Within r2SCAN+rVV10 with HSE06 band edges, Fm-3m Ag(110) on top of Pnma YScO3(001) (remark: this method failed a lab check: a barrier's change between two metals on one substrate) is found to have an electron injection barrier of 3.74 eV and a hole injection barrier of 2.56 eV.
Fm-3m Ni(100) on top of P4/nmm BiOF(001) was studied in r2SCAN+rVV10 with HSE06 band edges (remark: this method failed a lab check: a barrier's change between two metals on one substrate), where its electron injection barrier equals 0.898 eV and its hole injection barrier equals 3.30 eV.
Within r2SCAN+rVV10 with HSE06 band edges, Fm-3m Rh(110) on top of Pna21 MgSiN2(010) (remark: this method failed a lab check: a barrier's change between two metals on one substrate) is found to have an electron injection barrier of 3.23 eV and a hole injection barrier of 2.35 eV.
Co on SiGe(110) was studied in r2SCAN with HSE06 band edges, where its electron injection barrier equals 0.808 eV and its hole injection barrier equals 0.227 eV.